Computed values

F on O's site in amorphous In-Ga-Zn oxide (In:Ga:Zn = 3:2:1) (at an O site originally bonded to Zn at 2.01 Å, In at 2.04 Å, In at 2.10 Å) was studied in DD-PBE0 (remark: a learned potential made the glass; not checked against measurements; one site in one model), where its transition level below conduction band (+1/-1) equals -0.36 eV.
Within PBE0-D3(BJ) on r²SCAN+rVV10 geometries, one HF molecule in a-Si:H with 10 at.% H (H12Si108 model) (remark: not checked against measurements; a learned potential made the glass; for the intact gas, which may also react with the glass) is found to have a solution energy at the lowest site (from the free gas, negative if bound, median over 5 cells) of -0.29 eV.
Within r²SCAN-D4//ωB97X-D3(BJ), the gas-phase protolysis Pt(CH3)2(cod) + HCOOH → Pt(HCOO)(CH3)(cod) + CH4 (cod: 1,5-cyclooctadiene) (remark: the same calculation in ωB97M-V missed its lab check on activation energies) is found to have an activation enthalpy at 298 K (from separated reactants, singlet path) of 57.1 kJ/mol.
lone yttrium atom on a free-standing one-layer 1H-MoS2 membrane with a small pore of two neighbouring missing S columns was studied in RPBE on r²SCAN+rVV10 geometries (remark: not checked against measurements; leaving the opening costs more), where its barrier to pass through the sheet from where it lands equals 3.43 eV.
An N atom (in C2H7AlN; bonded to 2 H and Al; accepting 3 H bonds from N) of the adsorbed product of the step N-AlEt2* + NH3 → N-AlEt(NH2)* + C2H6 (earlier: AlEt3 monomer binds at N-H and loses Et as C2H6) on β-Si3N4(0001) with 6.0 NH2 and 6.0 NH per nm² (coverage 0.67 per nm²) was studied in r²SCAN on r²SCAN+rVV10 geometries (remark: the product may have lower forms), where its Bader charge of N (ground state) equals -1.50 e, its Bader charge of N (with the core hole, counting its charge) equals -1.31 e and its adsorbate's gain of Bader electrons with the core hole (which overstates the charge transfer) equals 0.17.
a Ge dangling bond (backed by two Ge and one O) near the interface of GeO2 on Ge(001) (0.9 Å into the Ge from interface 1, total charge 0, reaction: Ge-H + H′2 → Ge-H′ + HH′) was studied in r²SCAN+rVV10 (remark: one path at one site in one model; an end point may not be fully relaxed; more than one step, with one saddle converged; not checked against measurements), where its forward barrier equals 2.46 eV.
Within r2SCAN meta-GGA, a defect pair of Sn substituting for Si and H at an interstitial site (Sn(Si)–H(i)) in α-quartz SiO2 (charge -1, C1 symmetry, local vibrational mode: the 2nd highest of 2, a bend or wag of H across its bond to O, in a phonon gap) (remark: its lab check passed, but had no case like this; less sure, as it changed much in a smaller cell) is found to have an isotope shift of the harmonic wavenumber (¹⁸O in place of ¹⁶O at an O 0.99 Å from the defect's H) of -17.1 cm-1.
Within optB88-vdW//r²SCAN+rVV10, the reaction InCp → In* + C5H5* (InCp = (cyclopentadienyl)indium) on clean (110) surface of molybdenum (lateral cell area: 1.12 nm²) (remark: r2SCAN+rVV10 missed its lab check on barriers; a higher saddle may lie on the way; the adsorbed molecule has a nearly broken bond) is found to have an activation barrier (from the adsorbed state) of 0.02 eV.
the aqueous conversion of [Mn(C4H4O6)(H2O)3] (octahedral, sextet, ligand bound by 1 alcohol OH and 2 carboxyl O, protonated at alcohol O and coordinated alcohol O) to [Mn(C4H4O6)(H2O)5] (octahedral, sextet, ligand bound by 1 carboxyl O, protonated at alcohol O ×2) (balanced by liquid water; ligand, in any protonation state: L-tartrate) was studied in ωB97M-V/SMD//B3LYP-D4 with 12 explicit outer waters and a learned potential's vibrations (remark: not checked against measurements; unsure by about 10 kJ/mol), where its standard Gibbs energy change at 25 °C equals 4.0 kJ/mol.
Within r²SCAN-D4//ωB97X-D3(BJ), the gas-phase dissociative ionization e⁻ + WF2Cl4 → WF2Cl3⁺ + Cl + 2 e⁻ (remark: not checked against measurements) is found to have a thermochemical threshold energy at 0 K of 11.13 eV.
AlCl3 adsorbed on Si(100)-(2×1), with one F on each dimer atom (coverage 0.85 per nm², reacted: split into AlFCl2 (with F from the surface, on F) and Cl (on Si), 1 Al-Cl bond opened) was studied in rev-vdW-DF2//r²SCAN+rVV10 (remark: not checked against measurements; counts from the monomer, though the vapour can be largely dimers; other products may be lower), where its reactive adsorption energy from the gas (negative if exothermic) equals -1.09 eV.
Within DFT (PBEsol), the Si-terminated fluorite CoSi2(111) / CsCl-type IrAl(110) junction (listed from the bottom up, strained by up to 2.3%, each crystal's close-packed rows turned from the last one's by 9°) (remark: the same calculation in r2SCAN missed its lab check; an idealized interface) is found to have a work of adhesion (between the lower CoSi2 and the upper IrAl) of 2.82 J/m².
ferroelectric orthorhombic (Pca2_1) Hf0.5Zr0.5O2(001) sandwiched between short-circuited Si-terminated MoSi2(001) electrodes (8 cation planes thick, ordered alloy, tetragonal MoSi2 strained to fit the film, abrupt single-domain model, polarization counted from cubic fluorite, at the interface that the polarization points toward) was studied in r²SCAN+rVV10 (remark: not checked against measurements; the film reconstructed here), where its areal density of contacts from the film's Hf to the electrode's Mo equals 3.8 per nm², its shortest length of contacts from the film's Hf to the electrode's Mo equals 3.74 Å and its mean length of contacts from the film's Hf to the electrode's Mo equals 3.83 Å.
Within HSE06 hybrid DFT, a defect pair of Ti substituting for Hf and a vacancy on the Hf sublattice (TiHf–VHf) in baddeleyite-type HfO2 (lowest-energy state along the hop path) (remark: a rival form or path lies close; not checked against measurements) is found to have a lowest principal value of the elastic dipole (positive if it expands the crystal) (charge -4, Fermi level at the valence band top) of -0.3 eV, a middle principal value of the elastic dipole (positive if it expands the crystal) (charge -4, Fermi level at the valence band top) of 1.3 eV and a highest principal value of the elastic dipole (positive if it expands the crystal) (charge -4, Fermi level at the valence band top) of 18.7 eV.
a pair of neutral Ag and Ba atoms in vacuum (most stable electronic state found, E = 0 for the dissociated atoms) was studied in scalar-relativistic MP2 (remark: not checked against measurements), where its interaction energy (1.8 Å apart) equals 9.322 eV, its interaction energy (2 Å apart) equals 3.722 eV, its interaction energy (2.2 Å apart) equals 1.057 eV, its interaction energy (2.4 Å apart) equals -0.288 eV and its interaction energy (2.6 Å apart) equals -0.977 eV.
near-interface Si dangling bond (back bonds: 2 Si, 1 O) in a HfO2/SiO2/Si(001) stack (0.5 Å into the Si from interface 4, the lower (001) face of Si against SiO2, total charge 0, reaction: Si-H + H2O → Si-OH + H2) was studied in r²SCAN+rVV10 (remark: one path at one site in one model; more than one step, with one saddle converged; not checked against measurements), where its energy of the transition state relative to the neutral passivated site alone and H2O in the gas equals 0.85 eV.
Within r²SCAN ΔSCF on r²SCAN+rVV10 geometries, an F atom (bonded to Ti, and to Ir of the surface; one of 2 alike) of intact adsorbed TiF4 on bare Ir(111) (coverage 0.98 per nm²) (remark: its lab check passed, but had no case like this) is found to have a core-level F 1s binding energy (from the Fermi level, calibrated to one measured line) of 683.39 eV.
NH3 adsorbed on a full inhibitor layer of acetylacetone (enol) (bound by Hacac → C5H7O2* + ½ H2; 2.7 per nm²) on clean (111) surface of copper (lateral cell area 1.48 nm², under 10 Pa of gas) was studied in transition-state theory on rev-vdW-DF2//r²SCAN+rVV10 (remark: r2SCAN+rVV10 missed its lab check on layers' densities and losses; includes a rearrangement of the surface), where its log10 of the equilibrium fractional coverage by the intact molecule, ignoring reactions (250 °C) equals -7.9.
Within CCSD(T)//ωB97X-D3(BJ), the gas-phase ion-pair formation e⁻ + InF2(NH2) → InF2⁻ + NH2⁺ + e⁻ (remark: not checked against measurements) is found to have a thermochemical threshold energy at 0 K of 10.86 eV.
A surface Ge atom (bonded to 2 Ge, and to 2 O of the adsorbate; 0.6 Å below the adsorbate-free surface's top heavy atom; one of 2 alike) beside reacted O3 (split into O (on Ge) and O2 (on Ge)) on clean Ge(100)-p(2×2) with buckled dimers (coverage = 0.78/nm2) was studied in PBEsol ΔSCF on r²SCAN+rVV10 geometries (remark: a 3p hole stands in for the 3d one; other products may be lower), where its core-level Ge 3d5/2 binding energy (from the vacuum level of the adsorbate-free surface, calibrated to one measured line) equals 34.55 eV and its core-level Ge 3d5/2 binding-energy shift (relative to the substrate's own line) equals 0.72 eV.
Within r2SCAN meta-GGA, the bcc Mo(110) / Si-terminated fluorite NiSi2(111) junction (listed from the bottom up, matched at 15:8 surface cells, strained by up to 1.7%, each crystal's close-packed rows turned from the last one's by 5°) (remark: an idealized interface) is found to have a net Bader charge per area of the lower Mo of 2.1 e/nm² and a net Bader charge per area of the upper NiSi2 of -2.1 e/nm².
The reaction HfCl4 → HfCl3* + Cl* at a full inhibitor layer of tris(dimethylamino)(methyl)silane (bound by SiMe(NMe2)3 → SiC5H15N2* + C2H6N*; 1.3 per nm²) on clean (110) surface of tungsten (lateral cell area: 1.48 nm²) was studied in rev-vdW-DF2//r²SCAN+rVV10 (remark: not checked against measurements; a product has no bond to the surface, and might desorb; other bonds change too; the inhibitors move aside, over an unknown barrier), where its reaction energy (from the separated reactants to the adsorbed products) equals -1.32 eV.
(Li, Zr) co-doped layered hexagonal GaN with 2.08% Li and 4.17% Zr on the cation sites, layers held flat (fully relaxed, single Ga45Zr2LiN48 SQS) was studied in DFT-LDA (remark: not checked against measurements), where its lattice constant a equals 3.298 Å and its lattice constant c equals 4.667 Å.
antipolar o-Hf0.5Zr0.5O2 (Pbca) containing 6.25% La and 6.25% Ga on a cation basis plus compensating V_O on 3.12% of the O sublattice (fully relaxed, single Hf14Zr14La2Ga2O62 SQS) was studied in r²SCAN+rVV10, where its volume per cation site equals 33.72 Å³.